Compound; Case; Method; Remark; Result
gaseous TaCpCl4; -; PBE0-D3(BJ); -; "magnitude of the dipole moment 5.74 D; HOMO level -7.91 eV; calculated E_LUMO − E_HOMO 4.54 eV; ZPVE 238.8 kJ/mol; entropy at 298 K and standard pressure 435 J/(mol K); harmonic frequency of the mode with the highest IR intensity 346 1/cm"
gaseous Pd(OH)2⁻; doublet, anion of: dihydroxopalladium; ωB97X-D3(BJ); -; "center-to-ligand Pd-O separation 1.983 Å; O–Pd–O angle 180 °"
gaseous RuO2Br2; name: dibromodioxoruthenium; PBE0-D3(BJ)//ωB97X-D3(BJ); not checked against measurements; "vertical IP 9.92 eV; adiabatic IE 9.74 eV; vertical electron affinity (VEA) 2.99 eV; adiabatic electron affinity 3.44 eV; vertical photodetachment energy of the anion 3.64 eV"
ClF on the bare copper (111) surface; coverage 1.14 per nm², reacted: split into F (on Cu) and Cl (on Cu), 1 Cl-F bond opened; rev-vdW-DF2; -; d_min(Cl_ads-Cu_surf) 2.36 Å
a-Al₂O₃ functionalized with OH at 7.2 groups/nm²; "C atom (in a molecule with no bond to the surface; bonded to H and 2 C; one of 2 alike) of intact adsorbed thiophene, coverage = 0.90/nm2"; r²SCAN+rVV10; "one small patch, and a learned potential made the glass; the surface is metastable, as it has a lower form; a bond of the surface opens"; "bond distance R(C–H) 1.08 Å; minimum bond distance r_min(C–C) 1.37 Å; largest bonded C–C distance 1.42 Å; z coordinate relative to the highest non-hydrogen atom of the slab without adsorbate 0.7 Å"
substrate-free ZrO₂ film 5 cation layers thick, cut parallel to the (111) plane of the cubic Fm-3m crystal; 4 H₂O adsorbed on each surface per 45 Å² cell; r²SCAN+rVV10; "not checked against measurements; the film left that phase as it relaxed, and what it became depends on the search"; "⟨M–OH⟩ bond length for surface OH shared by 3 metal centers 2.35 Å; mean Bader charge of surface μ_3-OH -0.72 e; average M–H₂O bond length for surface H₂O coordinated to 1 cation 2.49 Å; average Bader charge of surface H₂O bonded to 1 cation -0.02 e"
defective SrTiO₃ in the perovskite structure with 1 Sr vacancy and 1 Ti-site W per 4 f.u.; stress-free P1 cell, most stable ordering found, pseudocubic frame with a ≤ b ≤ c, single-domain state at 0 K, strain held fixed; r²SCAN+rVV10 with PBEsol's Born charges and ε∞; "this method missed its lab check; the cell is polar, so this may be a frozen ferroelectric's response; omits the quantum motion that keeps real SrTiO3 non-polar"; "effective k value along a over ±1 MV/cm 166; electric-field-induced polarisation at 1 MV/cm along the stiffer of the ±a directions 11.47 μC cm⁻²; dielectric energy density under 1 MV/cm applied in the less polarizable sense along a 4.88 J/cm³; P(1 MV/cm) − P(0) along a in the softer sense 17.73 μC cm⁻²; energy storage density at 1 MV/cm along the a axis, in the softer sense 7.82 J/cm³"
H-covered InN(0001) surface; reaction GaCl(g) → GaCl* (adsorption of a growth species), θ_H = 0.75 ML, cell area 1.30 nm²; ωB97M-V//r²SCAN+rVV10; not checked against measurements; ΔE_ads (negative when energetically favorable) -1.19 eV